Calculated properties

[r2SCAN] BaTe2O7 in P212121: mass density = 5.34 g/cm3, energy above the lowest-energy combination of other phases = 24 meV/atom, cohesive energy E_c = 4.17 eV atom⁻¹
[r²SCAN+rVV10] BiF₅ (bismuth pentafluoride) in Pnma, no. 62: mass density = 5.28 g/cm3, energy above the lowest-energy combination of other phases = 22 meV/atom, cohesive energy E_c = 3.12 eV atom⁻¹ [observed: BiF5 (I4/m): density = 5.55 g/cm³ (298 K)]
[r2SCAN] Mg₂CuIn₈ in P4/mmm, no. 123: mass density = 6.65 g/cm3, energy above the lowest-energy combination of other phases = 44 meV/atom, cohesive energy E_c = 2.45 eV atom⁻¹, total density of states (TDOS) at E_F = 0.39 per eV per atom
[r²SCAN+U] Ba₄Cu₃ScO₉ in Pm3̄n, no. 223: mass density = 6.14 g/cm3, energy above the lowest-energy combination of other phases = -6 meV/atom, total density of states (TDOS) at E_F = 0.13 per eV per atom
[r²SCAN+U] KNiPO₄ (potassium nickel phosphate) in Pna2₁, no. 33: mass density = 3.26 g/cm3, energy above the lowest-energy combination of other phases = 28 meV/atom
[r2SCAN] wollastonite-type calcium metagermanate: mass density = 3.69 g/cm3, energy above the lowest-energy combination of other phases = 12 meV/atom, cohesive energy E_c = 5.42 eV atom⁻¹ [observed: density = 3.75 g/cm³ (wollastonite type)]
[r²SCAN+rVV10] AuIn31P31I in R3m: mass density = 4.89 g/cm3, energy above the lowest-energy combination of other phases = 23 meV/atom, cohesive energy E_c = 3.41 eV atom⁻¹
[r²SCAN+rVV10] Sr₅Te₂S₃ in R3̄m, no. 166: mass density = 4.25 g/cm3, energy above the lowest-energy combination of other phases = 39 meV/atom, cohesive energy E_c = 4.67 eV atom⁻¹
[r²SCAN+rVV10] Y₃Zr₇Pt₇Au₃Pb₇Sn₃ in R3m, no. 160: mass density = 11.23 g/cm3, energy above the lowest-energy combination of other phases = 66 meV/atom, cohesive energy E_c = 5.58 eV atom⁻¹
[r2SCAN] half-Heusler HfIrSb: mass density = 13.13 g/cm3, energy above the lowest-energy combination of other phases = -277 meV/atom, cohesive energy E_c = 6.40 eV atom⁻¹
[r2SCAN] B2 MnHg: mass density = 11.62 g/cm3, cohesive energy E_c = 1.80 eV atom⁻¹, total density of states (TDOS) at E_F = 0.458 per eV per atom
[r2SCAN] MgAlF₅ in C2/c, no. 15: mass density = 3.11 g/cm3, energy above the lowest-energy combination of other phases = 46 meV/atom, cohesive energy E_c = 5.19 eV atom⁻¹
[r2SCAN] Sr₂PdAu in Amm2, no. 38: mass density = 7.01 g/cm3, energy above the lowest-energy combination of other phases = -12 meV/atom, cohesive energy E_c = 3.51 eV atom⁻¹, total density of states (TDOS) at E_F = 0.40 per eV per atom
[r2SCAN] LiAg₃Te₂ in P2₁/c, no. 14: mass density = 7.10 g/cm3, energy above the lowest-energy combination of other phases = 53 meV/atom, cohesive energy E_c = 2.77 eV atom⁻¹
[r2SCAN] Y₁₁Hf₁₆N₂₈ in R3̄m, no. 166: mass density = 9.93 g/cm3, cohesive energy E_c = 7.06 eV atom⁻¹, total density of states (TDOS) at E_F = 0.208 per eV per atom
[r2SCAN] CaPtO3 in R-3: mass density = 7.38 g/cm3, cohesive energy E_c = 4.97 eV atom⁻¹